DFT results

When C$_{Si}$ in β-Si$_3$N$_4$ (space group P6$_3$/m, #176) (charge -3, spin 1/2, about C1 symmetry, nucleus: Si with 4 N at 1.72 to 1.77 Å, 2.92 Å from the atom with the most spin) is calculated with DD-PBE0 on HSE06 geometries (remark: this charge is never the stable one; the isotropic part lacks core polarization), the ²⁹Si isotropic hyperfine coupling constant is -24.4 MHz and the anisotropic ²⁹Si hyperfine constant b (A∥ = a + 2b) is -2.36 MHz. When Co migration by the vacancy mechanism in VN (space group P-6m2) (on N's site, paired with a vacancy of N) is calculated with PBEsol on r2SCAN geometries (remark: the same calculation in r2SCAN missed its lab check; an upper bound; a lower path may be missing), the E$_a$ for diffusion at constant c$_v$ is 2.35 eV.